Ir3Sn2Pb in R32 by PBEsol → mean density of states in a window of roughly ±0.4 eV centred on E_F 0.486 states/eV per atom
La2CuAuZn4Ge2 in Amm2 by HSE06 → mean density of states in a window of roughly ±0.4 eV centred on E_F 0.330 states/eV per atom, ω_max(Γ) of the simulation cell 229.5 cm⁻¹, energy of mixing ΔE_mix (reference states: LaAuZn2Ge and LaCuZn2Ge, both in space group I4mm) -0.108 meV per atom